DFT results

Within PBEsol ΔSCF on r2SCAN+rVV10 geometries, a surface Hf atom (bonded to 6 O, and to F of the adsorbate; 1.1 Å below the adsorbate-free surface's top heavy atom; Hf-O 1.97 to 2.62 Å, Hf-adsorbate F 2.16 Å) beside reacted hexafluorobutadiene (split into C4F4 (on Hf and O) and 2 × F (on Hf)) on bare m-HfO<sub>2</sub>(001) surface (θ = 0.95 nm⁻²) (remark: its lab check passed, but had no case like this; the surface is metastable, as it has a lower form; its calibration, in a metal, may not carry over; other products may be lower; less sure for a transition metal in a compound) is found to have a core-level Hf 4f7/2 binding energy (from the vacuum level of the adsorbate-free surface, calibrated to one measured line) of 21.49 eV.
Within PBE0-D3(BJ)/SMD//B3LYP-D4 with no outer waters, the aqueous equilibrium [WO3(OH)]⁻ + C2H5NO2 ⇌ [WO2(C2H4NO2)(OH)2]⁻ (ligand, in any protonation state: acetohydroxamate) (remark: not checked against measurements, and ωB97M-V/SMD's mean absolute error on binding constants is 9.3 log units) is found to have a log10 of the equilibrium constant at 25 °C of 2.0.
Within r2SCAN-D4//ωB97X-D3(BJ), the gas-phase ion-pair formation e⁻ + VCl3(NHtBu) → VCl2(NHtBu)⁺ + Cl⁻ + e⁻ (remark: not checked against measurements) is found to have a thermochemical threshold energy at 0 K of 7.69 eV.
an As vacancy near the interface of Al2O3 on Ga-terminated GaAs(001) (1.7 Å into the GaAs from interface 1, the upper cation-terminated (001) face of GaAs against Al2O3, at a site bonded to 4 Ga) was studied in r²SCAN (remark: one site in one model; a metastable level in HSE06; the defect moves or rebonds away from this site; the same calculation in HSE06 missed its lab check), where its transition level above valence band of GaAs (-2/-3) equals 0.49 eV.